{"formula": "a single Os adatom on diamond(111), with one H on each top C atom", "xc": "r2SCAN+rVV10", "remark": "this method missed its lab check on barriers; the adatom is metastable, as it's lower once it enters or rearranges the surface; it may sink or react before it hops; it has partly or wholly broken a bond of the surface; assumes that the spin changes freely along the path", "hopping diffusion barrier in the easiest direction [eV]": 0.611}
{"formula": "a single Mn adatom on Ir(111) under 3% of biaxial tension", "xc": "RPBE", "remark": "not checked against measurements", "hopping diffusion barrier in the easiest direction [eV]": 0.222}
{"formula": "individual Mn atom on the (111) surface of Au", "xc": "DFT-PBEsol", "remark": "the same calculation in r2SCAN+rVV10 missed its lab check on barriers", "hopping diffusion barrier in the easiest direction [eV]": 0.079, "barrier for exchange with a surface atom [eV]": 0.739}
{"formula": "a single Bi adatom on Si(111), with one Cl on each top Si atom", "xc": "DFT-PBEsol", "remark": "the same calculation in r2SCAN+rVV10 missed its lab check on barriers; a barrier under about 0.01 eV isn't resolved; the adatom is metastable, as it's lower once it enters or rearranges the surface", "hopping diffusion barrier in the easiest direction [eV]": 0.008}